SiSn [P3m1] | PET-OMat-S (machine-learned potential) | average volume per atom: 28.0 Å3/atom
rhombohedral HfLi2O6W [R3] | PBEsol0 | theoretical band gap: 5.01 eV
rhombohedral Al2NP [R3m], biaxially strained by +1.5% in the (0001) plane | optB86b-vdW | ΔE vs. the undeformed cell: 4.855 meV/atom | average in-plane stress (tensile positive): 3.390 GPa
hexagonal ordered Sc0.75Al0.25N [P-6m2] | hybrid DFT (HSE06) | theoretical smallest valence-to-conduction band gap at the same k-point: 2.951 eV
Ti3V2C2N3 [R3m], +3.6% shear strain between [0001] and [1-100] | PET-OMat-S (machine-learned potential) | ΔE vs. the undeformed cell: 6.402 meV/atom | σ_shear: 6.172 GPa
orthorhombic CaCl2 [Pnnm] | PET-OMAD-S (machine-learned potential) | Hill shear modulus: 12.40 GPa | modulus of elasticity (Hill average): 33.23 GPa | VRH Poisson's ratio: 0.340 | speed of sound (longitudinal, polycrystalline): 4.804 km s⁻¹ | transverse elastic wave velocity in the polycrystal: 2.363 km s⁻¹ | Debye temperature from elastic constants: 261.2 K
tetragonal BaFNZn [P4/nmm] | DFT (PBE) (remark: without LO-TO splitting) | highest phonon wavenumber at q = 0 (without LO–TO splitting): 401 cm^-1
rhombohedral As2HgPt [R3m] | DFT (PBE) | mass per unit volume: 8.923 g/cc | average nearest-neighbor distance ⟨dNN⟩: 2.471 angstrom | lattice parameter a: 4.174 angstrom | lattice parameter c: 20.18 angstrom | ⟨d⟩ from the Hg site to its 4 NNs: 2.686 angstrom